Q: What does DFT-r2SCAN give for the (110) surface of ThPtSn [F-43m] (ending in ThPtSn over ThPtSn)?
A: The directionally averaged tensile surface stress is 1.7 N/m.

Q: What does DFT-r2SCAN give for a PdAg<sub>2</sub>P<sub>2</sub>O<sub>7</sub>(110) slab [C2/c] (terminated by O (out of 3 O), with O, AgP, O, 2 O (out of 3 O) and P beneath)?
A: The directionally averaged tensile surface stress is 1.0 N/m.

Q: What does DFT-r2SCAN give for the (010) surface of LaAgAs2 [Pbcm] (ending in half a plane of Ag over 2 As)?
A: The directionally averaged tensile surface stress is 0.1 N/m.

Task: estimate the r2SCAN+rVV10 result for a CoK<sub>6</sub>Se<sub>4</sub>(11-20) slab [P6<sub>3</sub>mc] (K-terminated, with KSe beneath).
Answer: directionally averaged tensile surface stress 0.0 N/m